Computed values

- the asymmetric 61.9° grain boundary (1 -5 5)/(-7 -1 1) (Σ17) in fluorite AuAl2: r2SCAN meta-GGA largest Voronoi-vertex distance to the nearest nucleus 2.59 Å
- low-density a-InGaZnO4 model with ρ = 4.75 g·cm⁻³, O atom (bonded to 1 In, 1 Ga and 1 Zn; to 1 In, 1 Ga and 2 Zn without the defect; 2.38 Å from the defect) at an O vacancy (charge +2; the missing O was bonded to 2 In and 1 Zn; nearest metals In at 2.5 Å, Zn at 2.6 Å, In at 2.7 Å, Ga at 3.3 Å and Ga at 3.6 Å): HSE06 on r2SCAN geometries (remark: such values missed their lab check; a learned potential made the glass; the structure isn't a minimum in HSE06; includes a lasting rearrangement of the glass) ¹⁷O quadrupole coupling C_Q (eQV_zz/h) 4.34 MHz
- a single Mo adatom on Co(0001) with a quarter monolayer of C: r2SCAN+rVV10 (remark: not checked against measurements; a lower site may have been missed; the adatom is metastable, as it's lower once it enters or rearranges the surface; it may sink or react before it hops; the added element's arrangement is assumed) Ea for hopping along the fast-diffusion direction 0.650 eV
- gas-phase electron–GaH3(NH3) collision process yielding the GaH2(NH3)⁺ fragment ion, a neutral H atom and 2 free electrons: B2GP-PLYP-D3(BJ)//ωB97X-D3(BJ) (remark: not checked against measurements) Eth (thermochemical, 0 K) 9.01 eV
- MoN (Pnma), Cu on Mo's site, rich limits set by the pure elements or spontaneous vacancies, ignoring other compounds: r2SCAN meta-GGA (remark: not checked against measurements; the perfect host can distort, which makes this less sure) dissolution energy of Cu from bulk Cu (Mo-rich) 2.05 eV, dissolution energy of Cu from bulk Cu (N-rich) 1.02 eV
- Si–C acid hydrolysis by H3O⁺(aq) in SiC or SiCO modeled as a Si(OH)3-C(SiH3)3 cluster, explicit solvation by 3 further H2O, 1 mol dm⁻³ etchant, by an associative mechanism: ωB97M-V/SMD//B3LYP-D4 (remark: this method missed its lab check; probably too high, as the hydronium must stay beside the bond) ΔG‡(25 °C, largest rise from reactants or any earlier minimum) 176.6 kJ/mol, log10(k_Eyring/s⁻¹) per bond at 25 °C with 1 mol/L etchant -18.1, log_10 of the second-order transition-state theory rate constant per bond in M⁻¹ s⁻¹ (25 °C, dilute limit) -18.1
- layered hexagonal AlN doped with 25 cat% Gd, held flat, σ = 0, single SQS configuration, Al36Gd12N48: GGA-PBEsol (remark: not checked against measurements) lattice parameter a 3.471 Å, lattice constant c 4.512 Å
- Ru(acac)3 on the O-covered Ru(0001) surface (O coverage 5.0 nm⁻²), 1.59 nm² cell, acac: acetylacetonate: optB88-vdW//rev-vdW-DF2 (remark: the same calculation in rev-vdW-DF2 missed its lab check on clean surfaces) energy of adsorption (negative = exothermic) -2.53 eV, shift in adsorption energy vs. the clean surface (positive if weaker) 0.55 eV
- CHC(CF3)O on the (211) surface of rhodium: RPBE//rev-vdW-DF2 (remark: the same calculation in rev-vdW-DF2 missed its lab check) formation energy (gas-phase reference states: CH4, H2O, HF, H2) 6.35 eV
- the aqueous equilibrium [Pt(H2O)4]²⁺ + C2H3O2⁻ ⇌ [Pt(C2H3O2)(H2O)3]⁺ + H2O, ligand, in any protonation state: acetate: PBE0-D3(BJ)/SMD//B3LYP-D4 with 12 explicit outer waters (remark: the same calculation in ωB97M-V/SMD missed its lab check; the method's mean absolute error on like measurements is 2.2 log units) base-10 logarithm of the binding constant K at 25 °C 5.5
- aqueous cleavage of the Si-O bond of Si(CH(CH3)2)(OH)2-OSiH3 (a cluster model of a low-k film or a silane's monolayer) by HF with H3O⁺, 3 extra explicit H2O, [preassociated etchant] = 1 M, associative mechanism: ωB97M-V/SMD//B3LYP-D4 (remark: this method missed its lab check) IM3 adduct electronic energy (vs. free reactants) -38.4 kJ/mol, relative electronic energy of TS4 (Si–O bond breaking, separated reactants set to zero) -35.5 kJ/mol, ΔEel(separated reactants → product complex) -59.9 kJ/mol
- heavily doped Si (Fd-3m) with In substituting for 1.85% of the host atoms (9.2×10²⁰ cm⁻³), periodically repeated neutral dopants, lattice constants fixed at the undoped r2SCAN values, no SOC: TASK on r2SCAN geometries (remark: the same calculation in HSE06 missed its lab check) calculated bandgap shift of the undoped host with the same number of holes and a uniform compensating background 0.020 eV, hole optical effective mass (undoped host, same hole concentration, jellium background) 0.339 m0, unscreened free-carrier plasma energy of the dopant-free host under p-type jellium doping to the same carrier concentration 1.93 eV
- beta-silicon nitride (P6_3/m, No. 176), Si_{N}-Hf_{Si} associate, charge +4, Cs symmetry, local vibrational mode: the 3rd highest of 4 found about its light atoms, mostly of atoms other than the defect's Si, in a phonon gap: RPBE at r2SCAN's lattice (remark: its lab check passed, but had no case like this; further local modes may be missing; may lie within the host's longitudinal optical band) harmonic vibrational frequency 767 cm-1
- aqueous-phase Si–N bond scission via acidic hydrolysis with H3O⁺ at the Si(OH)2-NH site of a Si(OH)2NH(SiH2NH)3 ring cluster representing silicon nitride, explicit solvation by 3 further H2O, 1 mol dm⁻³ etchant, by an associative mechanism: ωB97M-V/SMD//B3LYP-D4 (remark: this method missed its lab check) ΔEel(separated reactants → product complex) -109.6 kJ/mol
- aqueous cleavage of the Si-Si bond of Si(AsH2)(SiH3)(OH)-SiH3 (a cluster model of silicon with arsenic) by HF2⁻, explicit solvation by 3 further H2O, 1 mol dm⁻³ etchant, by an associative mechanism: ωB97M-V/SMD//B3LYP-D4 (remark: this method missed its lab check) relative electronic energy of the pre-reactive complex (separated reactants set to zero) -43.5 kJ/mol, electronic energy ΔE of the first TS (formation of the silicon-fluorine bond) with the isolated reactants as zero -11.8 kJ/mol, Eel(INT1, adduct) − Eel(separated reactants) -34.3 kJ/mol, Eel(TS2, Si–Si breaking) − Eel(separated reactants) 6.9 kJ/mol, electronic energy of IM2 (bond cleaved, new group attached to the centre) with respect to the isolated reactants 9.1 kJ/mol, electronic energy of the third transition state (3 hydrogen transfers) with respect to the isolated reactants 12.0 kJ/mol
- a-SiO2 with a surface OH coverage of 4.1 per nm², reaction OH* + aniline → NHPh* + H2O, supercell area of 1.45 nm²: rev-vdW-DF2//r2SCAN+rVV10 (remark: r2SCAN+rVV10 missed its lab check on barriers; one patch of a glass that a learned potential made; the slab has a lower form) activation energy from the adsorbed state 1.72 eV, transition-state energy referenced to the reactants at infinite separation 0.69 eV
- clean copper (111) surface, reaction [C5HF6O2]* + HfCp(NMe2)3 → NMe2* + [C5HF6O2]Hf(C5H5)(NMe2)2* (HfCp(NMe2)3 = (cyclopentadienyl)tris(dimethylamido)hafnium) at a full inhibitor layer of hexafluoroacetylacetone (enol) (bound by Hhfac → C5HO2F6* + ½ H2; 2.7 per nm²), less one molecule per cell,, supercell area of 1.48 nm²: rev-vdW-DF2//r2SCAN+rVV10 (remark: not checked against measurements) transition-state energy referenced to the reactants at infinite separation 0.80 eV, activation energy from the adsorbed state 1.71 eV, ΔE_rxn (separated reactants → adsorbed products) 0.11 eV
- amorphous In-Ga-Zn oxide (In:Ga:Zn = 3:2:1), O atom (bonded to 3 In and 1 Ga; 3.29 Å from the defect) at interstitial H (charge +1; as a hydroxyl; nearest metals In at 2.5 Å, In at 2.7 Å, In at 2.7 Å, In at 2.9 Å and Ga at 2.9 Å): r2SCAN meta-GGA (remark: not checked against measurements; a learned potential made the glass; without the cell's charged background, about 0.2 eV higher per unit of positive charge; with the core hole its sign may differ) initial-state O 1s core-level shift (CLS) from the mean O binding energy in the defect-free film 0.09 eV, defect-induced initial-state shift in the O 1s binding energy of the same atom -0.02 eV
- amorphous In-Ga-Zn-O (In:Ga:Zn = 3:1:2), O atom (bonded to 2 In and 1 Ga; 3.46 Å from the defect) at an O vacancy (charge 0; the missing O was bonded to 1 In, 1 Ga and 2 Zn; nearest metals Ga at 1.7 Å, In at 1.9 Å, Zn at 2.4 Å, Zn at 2.9 Å and Zn at 2.9 Å): r2SCAN meta-GGA (remark: not checked against measurements; a learned potential made the glass; includes a lasting rearrangement of the glass; with the core hole its sign may differ) initial-state O 1s core-level shift (CLS) from the mean O binding energy in the defect-free film 0.15 eV, defect-induced initial-state shift in the O 1s binding energy of the same atom -0.05 eV
- zinc-blende aluminum phosphide, B_{Al}, neutral defects at 1e20 cm⁻³: r2SCAN + T-matrix and Boltzmann transport (remark: this method missed its lab check) average phonon-defect relaxation rate 1/τ at 1 THz, force-constant change only 0.036 ns⁻¹, average phonon-defect relaxation rate 1/τ at 1.5 THz, force-constant change only 0.20 ns⁻¹, average phonon-defect relaxation rate 1/τ at 2 THz, force-constant change only 0.80 ns⁻¹, average phonon-defect relaxation rate 1/τ at 3 THz, force-constant change only 7.3 ns⁻¹, average phonon-defect relaxation rate 1/τ at 4 THz, force-constant change only 37 ns⁻¹, average phonon-defect relaxation rate 1/τ at 6 THz, force-constant change only 88 ns⁻¹
- tantalum (Im-3m, No. 229), unsupported 0.94-nm-thick nanosheet with (110) faces, made, 4 monolayers: RPBE on rescaled r2SCAN geometries g(EF), electronic density of states per atom at the Fermi level 1.21 states/(eV atom)
- gaseous Ti(vinyl)Cl3⁺, doublet, rearranged, cation of: trichloro(vinyl)titanium: ωB97X-D3(BJ) minimum interatomic separation between Ti and C 2.438 Å, minimum interatomic separation between Ti and Cl 2.146 Å
- gas-phase ion-pair formation e⁻ + SiEt2Cl → SiEt2⁺ + Cl⁻ + e⁻: r2SCAN-D4//ωB97X-D3(BJ) (remark: not checked against measurements) Eth (thermochemical, 0 K) 7.77 eV
- gaseous HfCl3(NH2): PBE0-D3(BJ) dipole moment of the molecule, μ 2.62 D, HOMO level -8.35 eV, calculated energy difference between the LUMO and the HOMO 6.73 eV, zero-point energy (ZPE) 72.9 kJ/mol, S°_298 402 J/(mol K), wavenumber of the strongest IR-active mode in the harmonic approximation 475 cm-1
- 2×1-reconstructed Si(100) slab with both atoms of every dimer singly Cl-terminated, Si atom (in SiH3; bonded to 3 H, and to Si of the surface) of reacted Si2H6 (split into ClH3Si (with Cl from the slab, with no bond to the surface) and SiH3 (on Si)), 0.85 nm⁻² coverage: r2SCAN ΔSCF on r2SCAN+rVV10 geometries (remark: its lab check passed, but had no case like this; other products may be lower) Si 2p3/2 XPS binding energy referred to the vacuum level of the surface before adsorption and calibrated to a single measured peak 105.31 eV, Si 2p3/2 CLS relative to the substrate component 0.38 eV, initial-state part of BE(Si 2p3/2) − BE(substrate Si 2p3/2) -0.70 eV, final-state contribution to the Si 2p3/2 core-level shift relative to the substrate peak 1.08 eV
- (001) silicon with a nitrided SiO2 dielectric, O atom (bonded to 2 Si at 1.62 to 1.63 Å with an angle of 129°; 3.4 Å from the defect's centre; 2.0 Å into the amorphous SiO2 from the interface) at a Si dangling bond (backed by three Si) with added F (charge 0; 0.6 Å into the Si from the interface) in a stack: HSE06 hybrid DFT (remark: one small model of the interface) ground-state IAO charge of O -0.91 e
- molybdenum (Im-3m, No. 229), step running along the [1-10] direction on the (110) facet, unreconstructed, monatomic step, from vicinal (7 7 -2), terrace width 10.9 Å: r2SCAN+rVV10 on rescaled PBEsol geometries (remark: this method missed its lab check) formation energy per step-edge period 876 meV, step energy per unit length 196.8 meV/Å
- Ir(s) growth from the gas-phase reactants Ir(CH2CHCH2)3 + 9 HCOOH with 18 CO and 33/2 H2 as gaseous by-products: optB88-vdW//rev-vdW-DF2 (remark: this method missed its lab check, putting depositions too far uphill) electronic contribution to the reaction energy 19.53 eV, reaction free energy at 200 °C with each gas at 1 bar -0.66 eV, reaction free energy at 300 °C with each gas at 1 bar -4.00 eV, reaction free energy at 400 °C with each gas at 1 bar -7.38 eV
- monoclinic (P21/c) HfO2 with Gd on 6.25% of the cation sites, Ce on 3.12% of the cation sites and compensating vacancies on 1.56% of the O sites, stress-free, one quasi-random Hf29Gd2CeO63 cell: r2SCAN meta-GGA (remark: not checked against measurements) E − E_Pca2_1 -36.5 meV per formula unit
- NaBa2O (Cmme), r2SCAN structure, axes a < c < b: r2SCAN meta-GGA (remark: without dispersion, so weakly bound layers or chains may lie too far apart) resistivity–mean free path product for transport along a, constant-λ approximation 39.9 ×10⁻¹⁶ Ω m², ρ₀λ product along b (constant mean free path approximation) 32.6 ×10⁻¹⁶ Ω m², ρ₀λ product along c (constant mean free path approximation) 48.3 ×10⁻¹⁶ Ω m², resistivity times electron mean free path (same λ for all states, from the directional mean of the conductivity) 39.3 ×10⁻¹⁶ Ω m²
- atomic N adlayer on Al-terminated Al3Ti(110), A = 1.4 nm²: rev-vdW-DF2 (remark: the surface itself rearranges; lies above a mixture of thinner and denser layers in rev-vdW-DF2; may be far too high, as forms that rebuild the surface were set aside) φ (coverage 10.7 nm⁻²) 4.46 eV, average Bader charge per adsorbate at a coverage of 10.7 nm⁻² -2.17 e, φ (coverage 13.6 nm⁻²) 5.01 eV
- reaction Hacac* → acac* + H* on Si-terminated IrSi(011) (axes b < a < c), Hacac: acetylacetone (enol), acac: acetylacetonate: RPBE//rev-vdW-DF2 (remark: not checked against measurements) ΔEr (each adsorbed species calculated separately) -0.16 eV